## K2TaNbO6 [Pm]
PBEsol results
shortest K–neighbor distance in the first coordination shell: 2.752 Å
longest K bond length in the first coordination shell: 2.908 Å